Crystal & Space group & Case & Functional & Remark & Result \\
\hline
low-density amorphous structure of InGaZnO4 at 4.75 grams per cubic centimetre & - & O atom (bonded to 3 In; 3.95 Å from the defect) at an O vacancy holding two H (charge +2; as one H on metal and a hydroxyl; the missing O was bonded to 1 Ga and 2 Zn; nearest metals Ga at 1.8 Å, Zn at 2.5 Å, Zn at 2.8 Å, In at 3.1 Å and Ga at 3.7 Å) & LAK on r²SCAN geometries & such values missed their lab check; a learned potential made the glass & oxygen-17 quadrupolar coupling C_Q 4.35 MHz \\
L12 MgAg3 & - & - & TASK & not checked against measurements & product of bulk resistivity and electron mean free path, ρ₀λ, for constant mean free path 8.69 ×10⁻¹⁶ Ω m² \\
SrHfO3 (perovskite, 8 f.u.) with 1 Ga-for-Hf and 1 Ta-for-Hf substitutions & - & lowest arrangement found, stress-free, space group P-1 & r²SCAN+rVV10 & not checked against measurements & calculated band gap 4.00 eV \\
defective TiO2 (structure type α-PbO2) with 1 O missing and 1 Ti substituted by Ca in 16 f.u. & - & lowest arrangement found, stress-free & HSE06 on r²SCAN+rVV10 geometries & the same calculation in r2SCAN+rVV10 missed its lab check; the rutile cell can't hold a distortion that may lower it; the α-PbO2-type cell is partly reconstructed; these methods wrongly put other TiO2 phases below rutile; the α-PbO2-type cell's phonons weren't tested & total energy referenced to the rutile polymorph -24.1 meV per formula unit \\
SrBi3 & No. 221 & - & RPBE + Boltzmann transport with electron-phonon scattering & the same calculation in r2SCAN missed its lab check; without dispersion, so weakly bound layers or chains may lie too far apart & resistivity due to electron-phonon scattering at 295 K 35.6 μΩ-cm; λ_mfp at 295 K, from ρλ/ρe-ph 3.84 nm \\
transition state in the aqueous cleavage of the Sc-N bond of Sc(OH)2(H2O)-NHSc(OH)2(H2O) (a cluster model of ScN) by acid hydrolysis with H3O⁺ & - & 3 further explicit waters, etchant at 1 mol/L, hydrolysis; at this point: Sc-N breaks and H transfer & ωB97M-V/SMD//B3LYP-D4 & - & Wiberg bond index of the Sc–N bond to the leaving group 0.12; IAO charge on the central Sc atom 1.39 e; IAO partial charge of the leaving nitrogen atom -1.03 e \\
the reaction Al(CH3CH(CH2)CH3)Cl2* → Al(CH3CH(CH2)CH3)Cl* + Cl* on Al-terminated Al3Ti(110) & - & - & RPBE//rev-vdW-DF2 & this method puts whole depositions too far uphill & reaction energy with each species adsorbed separately 0.06 eV \\
baddeleyite (ZrO2) & - & As on the O site (As_O), charge +1, on the O site with 3 Zr at 2.05 to 2.16 Å, atom: O with 1 As at 1.97 Å and 3 Zr at 2.13 to 2.35 Å, 2.0 Å from the defect & HSE06 ΔSCF on r²SCAN geometries & such values missed their lab check & oxygen 1s core-electron binding energy minus its value at the same site in the defect-free lattice 1.04 eV; O 1s core-level binding energy shift relative to the average over O sites in the perfect crystal 0.79 eV \\
hydrogenated amorphous carbon (a-C:H, 36 at.% H, C96H54 cell) & - & one Ar atom & rev-vdW-DF2 on r²SCAN+rVV10 geometries & not checked against measurements; the glass is a bond-switching model & solution energy E_sol at the lowest-energy site (gas-phase reference, negative = bound, median over 5 simulation cells) -0.24 eV \\
reaction Mo(N(CH3)2)2* + H* → Mo(N(CH3)2)* + HN(CH3)2* on Mo(321) & - & - & RPBE//rev-vdW-DF2 & the saddle is only one stage's, and another may be higher; DFT didn't follow the whole path & activation barrier with respect to the separately adsorbed reactants 1.52 eV \\
an O vacancy with added N near the interface of amorphous HfO2 on amorphous In2O3 & - & 1.3 Å into the amorphous In2O3 from interface 1 & HSE06 hybrid DFT & one site in one model; this method missed its lab check & isotropic part of the 14N hyperfine tensor at the atom with the largest spin, charge state +4 44.0 MHz \\
amorphous Al2O3 with 7.2 OH per nm² & - & tricarbonyl(cycloheptatriene)molybdenum adsorbed on a full inhibitor layer of aniline (bound by aniline + OH* → C6H6N* + H2O; 4.5 per nm²), less one molecule per cell,, 1.11 nm² cell & r²SCAN+rVV10 & not checked against measurements; one patch of a glass that a learned potential made; the slab has a lower form & adsorption energy for molecular (undissociated) adsorption, negative if favourable -0.72 eV \\
decomposition of the BN adsorbate to B and N adatoms on mixed Al/Sc-terminated Al3Sc(111) & - & - & harmonic transition-state theory on rev-vdW-DF2 & this method missed its lab check on barriers; the surface itself rearranges; an adsorbed atom has sunk below the surface & 300 °C reverse rate constant per site at unit coverages, log10(k/s⁻¹) 6.7 \\
BF3 adsorbate on Si–CH3-functionalized α-cristobalite SiO2(101) (Si–CH3: 4.9 nm⁻²) & - & coverage 0.61 per nm², intact & r²SCAN+rVV10 & - & closest nonbonded contact between adsorbate B and surface O 2.57 Å; largest B-F bond length change, adsorbed minus free molecule 0.007 Å \\
N_O in amorphous In-Ga-Zn-O (In:Ga:Zn = 3:2:1) & - & at an O site originally bonded to Ga at 1.84 Å, In at 2.08 Å, In at 2.11 Å & r2SCAN meta-GGA & a learned potential made the glass; not checked against measurements, and a related check on crystals missed; the RPA puts such levels lower in energy; one site in one model & transition level ε(+1/-1) measured down from the CBM 0.23 eV \\
CoAl & No. 221 & freestanding 1.2-nm-thick (110)-oriented thin film, 6 atomic layers, 300 K, current along [1-10] & r²SCAN on rescaled PBEsol geometries & not checked against measurements & ballistic conductance per width G/W at -0.2 eV relative to the Fermi level 7.56 G₀/nm; ballistic conductance per width G/W at -0.1 eV relative to the Fermi level 7.61 G₀/nm; ballistic conductance per width G/W at +0.1 eV relative to the Fermi level 5.73 G₀/nm; ballistic conductance per width G/W at +0.2 eV relative to the Fermi level 6.51 G₀/nm \\